Calculated properties

r2SCAN+rVV10 run on wurtzite AlN with Mg on 4.17% of the cation sites and V on 2.08% of the cation sites, stress-free, one quasi-random Al45Mg2VN48 cell, lowest unconstrained path found for polarization reversal in 48 formula units (remark: not checked against measurements) finished: transition-state energy for polarization switching, relative to the initial polar state = 87.9 meV per formula unit
RPBE//r2SCAN+rVV10 run on bare W(110) surface, reaction benzaldehyde → C7H5O* + H* (by C-H scission), simulation cell cross-section 1.13 nm² (remark: not checked against measurements) finished: energy change from isolated reactants to adsorbed products, surface annealed = -2.46 eV
optB88-vdW//rev-vdW-DF2 run on CH3NCCH2 on Ru(10-11) (remark: the same calculation in rev-vdW-DF2 missed its lab check) finished: ΔE_ads (negative for stable adsorption) = -3.41 eV, formation energy relative to CH4(g), NH3(g) and H2(g) = 1.62 eV
transition-state theory on ωB97M-V//r2SCAN+rVV10 run on amorphous SiO2 with 4.1 OH/nm², reaction O-H* + HfCp(OMe)3 → O-Hf(C5H5)(OMe)2* + MeOH (HfCp(OMe)3 = (cyclopentadienyl)trimethoxohafnium) at a full inhibitor layer of (dimethylamino)trimethylsilane (bound by SiMe3(NMe2) + H* → SiC3H9* + C2H7N; 2.8 per nm²), A = 1.45 nm², P = 10 Pa (remark: not checked against measurements; one patch of a glass that a learned potential made; the slab has a lower form; with estimated vibrations) finished: common logarithm of the net per-site reaction rate in s⁻¹ at 150 °C, competition from other reactions ignored = -12.6, common logarithm of the net per-site reaction rate in s⁻¹ at 250 °C, competition from other reactions ignored = -11.6, common logarithm of the net per-site reaction rate in s⁻¹ at 350 °C, competition from other reactions ignored = -10.9
ωB97M-V//PBE0-D3(BJ) run on gas-phase reaction GeCl4(PMe3) → GeCl4 + PMe3 (remark: not checked against measurements) finished: bond-breaking enthalpy at 298 K = 31.0 kJ mol⁻¹, G(products) − G(reactants) at 298 K and 1 bar = -16 kJ mol⁻¹, G(products) − G(reactants) at 500 K and 1 bar = -50 kJ mol⁻¹, G(products) − G(reactants) at 700 K and 1 bar = -84 kJ mol⁻¹
transition-state theory on r2SCAN+rVV10 run on 2×1-reconstructed Si(100) with both atoms of each dimer terminated by one H apiece, reaction [C4H9O3P]H* + HfCl4 → [C4H9O3P]HfCl3* + HCl at a full inhibitor layer of butylphosphonic acid (bound by BuPO3H2 + H* → PC4H10O3* + H2; 5.1 per nm²), less one molecule per cell,, A = 1.18 nm², P = 10 Pa (remark: not checked against measurements; from a constrained structure, not a true saddle; the products lie above the transition state; with estimated vibrations) finished: Arrhenius activation energy of the reaction from the adsorbed state at 250 °C = 1.09 eV, log10 of the first-order pre-exponential factor for reaction of the adsorbed species in s⁻¹ at 250 °C = 13.1, log10 of the rate constant from the adsorbed state in s⁻¹ at 250 °C = 2.6, log10 of the probability of reaction per gas-surface collision at 250 °C = -5.5
hybrid DFT (HSE06) run on monoclinic hafnia [#14], defect pair of nitrogen in an interstitial position and hydrogen in an interstitial position, N↑ − N↓ equivalent to 1 μB at q = +1 and 0 μB at q = 0, higher-lying local minimum at q = +1 (remark: one charge is never the lowest (negative U); the host also self-traps holes; such energies were too low in their lab check) finished: vertical valence-band-to-defect transition energy, initial charge +1 = 3.19 eV
r2SCAN on r2SCAN+rVV10 geometries run on Mo(110), with half a layer of O in threefold hollows (2×1), Ru atom (in C8H8O2Ru; bonded to 4 C, and to O and 3 Mo of the surface) of reacted tricarbonyl(1,3-cyclohexadiene)ruthenium (split into C8H8O2Ru (on Mo and O) and CO (on Mo)), coverage 0.89 per nm² (remark: other products may be lower) finished: Ru Bader charge (ground state) = 0.59 e, Bader charge of Ru with the core hole (hole charge included) = 0.25 e, number of electrons gained by the adsorbate on core-hole formation from Bader analysis, which overestimates the charge transfer = 0.97
RPBE//r2SCAN+rVV10 run on otherwise H-covered Si(001)-2×1 with rebonded SB steps, reaction SiH3CH3(g) → SiH2CH3* + H* (dissociative adsorption; SiH2CH3 goes to the Ge atom and H to the Si atom) at two neighbouring rebonded atoms at a step's foot (bare Si and bare Ge), 4.73 nm² cell (remark: r2SCAN+rVV10 missed its lab check on barriers) finished: barrier height referenced to the adsorbed state = 0.10 eV, apparent barrier referenced to separated reactants = 0.04 eV, barrier for the reverse reaction = 1.82 eV
harmonic transition-state theory on r2SCAN+rVV10//rev-vdW-DF2 run on surface decomposition of WO2F* to WOF* + O* on the Si termination of tetragonal-phase WSi2(112) (remark: the same calculation in rev-vdW-DF2 missed its lab check on barriers; the saddle has no imaginary mode on a rigid slab; the surface itself rearranges; the barrier may be too low, as DFT didn't follow the whole path) finished: log10 of the forward rate coefficient in s⁻¹ at 200 °C = -0.4, log10 of the forward rate coefficient in s⁻¹ at 300 °C = 1.9, log10 of the forward rate coefficient in s⁻¹ at 400 °C = 3.5
r2SCAN+rVV10//rev-vdW-DF2 run on bond cleavage in SiBrCH3* to yield CH3* and SiBr* on the Si-terminated TiSi(210) slab (bulk cell with b < c < a) (remark: the same calculation in rev-vdW-DF2 missed its lab check) finished: forward activation barrier from the adsorbed reactant = 1.42 eV
RPBE//rev-vdW-DF2 run on CH2CCHC adsorbed on Co/Si-terminated CoSi(100) (remark: the same calculation in rev-vdW-DF2 missed its lab check) finished: formation energy relative to CH4(g) and H2(g) = 6.14 eV
ωB97M-V/C-PCM//B3LYP-D4 run on the aqueous cleavage of the Si-F bond of Si(OSiH3)3-F (a cluster model of fluorinated SiO2) by H3PO4, 3 further explicit waters, etchant at 1 mol/L, associative path (remark: this method missed its lab check) finished: Gibbs free energy barrier at 25 °C (largest rise from the reactants or any preceding minimum) = 78.6 kJ mol⁻¹, log10 of the pseudo-first-order Eyring rate constant per bond in s⁻¹ at 25 °C and 1 mol/L etchant = -1.0
rev-vdW-DF2 run on bare (0001) facet of β-phase Si3N4, band of the symmetric Si-N stretch of N bonded to Hf and two Si (mixed with the skeletal bend at Si bonded to Cl, Hf and three N; one mode per cell) at the reacting site after the step HfCl4 → HfCl3* + Cl*, supercell cross-section 1.5 nm² (remark: such values missed their lab check in r2SCAN+rVV10; the product may have lower forms; less sure, as it couples to atoms that were held) finished: ω_harm = 793 cm^-1
HSE06 on r2SCAN geometries run on amorphous In-Zn mixed oxide with a molar In-to-Zn ratio of 1:2, metal with a share of the trapped electrons at interstitial H (charge -1; with two electrons trapped on metals) (remark: such values missed their lab check, which had only other elements; a learned potential made the glass; most sites may ionize in a larger cell; some sites include a lasting rearrangement of the glass; most sites are probably less stable than at charge +1) finished: average absolute ¹¹⁵In quadrupole coupling constant C_Q over 9 sites occupied by In = 314 MHz, min. absolute ¹¹⁵In QCC (C_Q, 9 In sites) = 223 MHz, upper end of the range of ¹¹⁵In C_Q magnitudes at 9 indium sites = 527 MHz, SD (1σ) of abs(C_Q) for ¹¹⁵In over 9 In sites = 103 MHz
PBEsol on HSE06 geometries run on argutite (germania), copper substituting for germanium, charge -1, spin 1, about D2h symmetry, nucleus: O with 3 Ge at 1.89 Å, 4.35 Å from the atom with the most spin, mean of 2 alike finished: isotropic part of the ¹⁷O hyperfine tensor = -5.51 MHz, axial component of the ¹⁷O hyperfine tensor, (A∥ − A_iso)/2 = -1.73 MHz, ¹⁷O quadrupole coupling constant = 7.85 MHz, Voronoi atomic spin population ρ = 0.019 electrons
scalar-relativistic PBE0 run on isolated neutral Cr–Pb atom pair, lowest-lying state found, measured from the free-atom dissociation limit (remark: not checked against measurements; lacks spin-orbit coupling, which matters here) finished: interaction potential at an internuclear distance of 1 Å = 190.6 eV, interaction potential at an internuclear distance of 1.1 Å = 127.5 eV, interaction potential at an internuclear distance of 1.2 Å = 86.18 eV, interaction potential at an internuclear distance of 1.3 Å = 57.81 eV, interaction potential at an internuclear distance of 1.4 Å = 38.47 eV, interaction potential at an internuclear distance of 1.5 Å = 25.28 eV
PBEsol + Boltzmann transport with a constant relaxation time run on Zr-Ni compound Zr2Ni7 [#12], r²SCAN geometry, a < c < b setting (remark: the same calculation in r2SCAN missed its lab check on Hall coefficients for a constant mean free path) finished: low-field ordinary Hall constant at 295 K, averaged over field directions (positive if hole-like) = 2.36 ×10⁻¹⁰ m³/C
hybrid DFT (HSE06) run on N_O in amorphous In-Zn oxide (In:Zn = 1:3), site: O, original first shell: 3 Zn at 1.95/2.00/2.03 Å + 1 In at 2.05 Å (remark: a learned potential made the glass; not checked against measurements, and a related check on crystals missed; a single hole may be bound too weakly; one site in one model) finished: donor level (+1/0) below Ec = 0.50 eV, acceptor level (0/-1) below Ec = 0.97 eV, donor level (+1/0) above Ev = 1.48 eV, acceptor level (0/-1) above Ev = 1.00 eV
DD-r2SCAN run on beta-Ga2O3 [C2/m], vacancy of Ga, on the Ga site with 4 O neighbours at a mean 1.84 Å, net spin 3 μB at charge +2 and 2 μB at charge +1 (remark: the same atoms are lower as another defect; the spin is unsure; the host also self-traps holes; such values missed their lab check) finished: vertical valence-band-to-defect transition energy, initial charge +2 = 2.69 eV
B2GP-PLYP-D3(BJ)//ωB97X-D3(BJ) run on gas-phase dissociative ionization e⁻ + CoCp(OH2) → Co(OH2)⁺ + Cp + 2 e⁻ (remark: not checked against measurements) finished: 0 K thermochemical limit for the reaction = 9.55 eV
a mean-field microkinetic model on r2SCAN+rVV10//rev-vdW-DF2 (worse than guessing on published processes) run on thermal ALD of IrAl on Al/Ir-terminated IrAl(110) from IrCl(CO)3, then Al(CH3)2Cl, then H2, doses: 10 Pa for 2 s then 100 Pa for 10 s then 100 Pa for 10 s, with 5 s purges (remark: this model missed its lab check; growth from the precursor alone may be false; the model has no sink for the precursor's carbon, so any that stays limits growth; saturation is unsure, as dense layers rebuild the surface; no growth of IrAl, with solid C favoured; that may be false, as this functional puts deposition too far uphill) finished: net growth per cycle (GPC) of Al at 100 °C = 0.067 atoms/nm², net growth per cycle (GPC) of Ir at 100 °C = 0.068 atoms/nm²
r2SCAN+rVV10//rev-vdW-DF2 run on atomic P adsorbed on Ni-terminated δ-Ni2Si(100) (axes b < a < c) (remark: the same calculation in rev-vdW-DF2 missed its lab check; the surface itself rearranges) finished: formation energy relative to PH3(g) and H2(g) = -1.37 eV
PBE0-D3(BJ)//ωB97X-D3(BJ) run on gas-phase dissociative electron attachment e⁻ + Co(CO)(NO)(CNMe) → Co(CO)(CNMe) + NO⁻, CNMe: methyl isocyanide (remark: not checked against measurements; the double hybrid and the other functionals disagree) finished: 0 K thermochemical limit for the reaction = 1.60 eV
DFT (r2SCAN) run on amorphous In-Mg oxide (In:Mg = 5:1) (remark: a learned potential made the glass; not checked against measurements) finished: average effective mass of electrons = 0.211 m_e, electronic dielectric constant ε∞ = 4.36, density = 6.47 g/cm³
rev-vdW-DF2//r2SCAN+rVV10 run on clean (010) surface of orthorhombic NiSi (Pnma setting with b < a and b < c), removal of one surface atom as Ni(g), 1.13 nm^2 surface supercell (remark: not checked against measurements; an upper bound) finished: energy of removal at the most favourable site found, using surface ligands where any are needed = 5.89 eV
DFT (r2SCAN) run on non-crystalline In–Ga–Zn oxide with [In]:[Ga]:[Zn] = 2:1:1, O atom (bonded to 2 In and 1 Ga; 3.20 Å from the defect) at an O vacancy (charge +2; the missing O was bonded to 2 In and 1 Ga; nearest metals In at 2.3 Å, Ga at 2.4 Å, In at 2.4 Å, In at 2.7 Å and Ga at 3.5 Å) (remark: not checked against measurements; a learned potential made the glass; includes a lasting rearrangement of the glass; without the cell's charged background, about 0.2 eV higher per unit of positive charge; with the core hole its sign may differ) finished: initial-state O 1s core-level binding energy shift relative to the O average in the defect-free film = 0.68 eV, initial-state oxygen 1s core-electron binding energy minus that of the same atom without the defect = 0.25 eV
r2SCAN on r2SCAN+rVV10 geometries run on bare Ir(111), surface Ir atom (bonded to 9 Ir, and to Pt of the adsorbate; level with the adsorbate-free surface's top heavy atom; one of 3 alike) beside the adsorbed product of the step Pt(MeCp)Me3 → Pt(MeCp)Me2* + Me*, coverage 0.98 per nm² (remark: the product may have lower forms) finished: Ir Bader charge (ground state) = -0.09 e, Bader charge of Ir with the core hole (hole charge included) = -0.25 e, spread of initial-state Ir 4f7/2 binding-energy shifts over like sites (maximum minus minimum) = 0.28 eV
r2SCAN ΔSCF on r2SCAN+rVV10 geometries run on bare NiAl(110) surface, C atom (bonded to 3 H and C; one of 4 alike) of intact adsorbed SiH3(NiPr2), surface coverage 1.08 nm⁻² (remark: its lab check passed, but had no case like this; partly dissociated, with a bond stretched by over 18%; the hole is probably overscreened in this small cell) finished: carbon 1s electron binding energy below the Fermi level after calibration against a single experimental peak = 284.59 eV
harmonic transition-state theory on rev-vdW-DF2 run on the reaction Rh(EtCp)(chd)* → Rh(cyclo[C(CHCH3)CHCHCHCH])(chd)* + H* on Rh(111), chd: 1,3-cyclohexadiene (remark: this method missed its lab check on barriers) finished: log10 of the forward rate coefficient in s⁻¹ at 200 °C = 10.4, log10 of the forward rate coefficient in s⁻¹ at 300 °C = 10.8, log10 of the forward rate coefficient in s⁻¹ at 400 °C = 11.2, base-10 logarithm of the per-site reverse rate constant in s⁻¹ at 300 °C and unit coverages = -7.4, log10 of the probability of reaction per surface impingement from the gas at 300 °C = 0.0
DFT-PBEsol run on S substituting for Sc at the coincidence interface of Al3Sc(111) with Ta-terminated WC-type TaN(0001), one solute atom per 0.87 nm², matched at 1:4 surface cells, rotated by 0°, TaN strained by -1.6% and -1.6% (remark: not checked against measurements; an idealized interface, with no sites tried inside the TaN) finished: E_seg at the most stable segregation site, relative to a substitutional site in bulk Al3Sc (negative if bound) = -1.56 eV
LAK on r2SCAN geometries run on non-crystalline In–Ga–Zn oxide with [In]:[Ga]:[Zn] = 2:3:1, In atom (neighbours O at 2.09, 2.16, 2.23, 2.25, 2.26 and 2.28 Å; nearest metal Ga at 3.09 Å; 4.36 Å from the defect) at an O vacancy (charge +1; the missing O was bonded to 1 In and 2 Ga; nearest metals Ga at 1.9 Å, In at 2.6 Å, Ga at 2.8 Å, In at 3.2 Å and Ga at 3.5 Å) (remark: a learned potential made the glass; it may ionize in a larger cell; this form is never the stable one in HSE06) finished: s-orbital spin population in the atom's PAW sphere = 0.005 electrons, p contribution to the atom's net spin in its projector augmented-wave (PAW) sphere = 0.000 electrons, net spin of d character in the atom's projector augmented-wave sphere = 0.000 electrons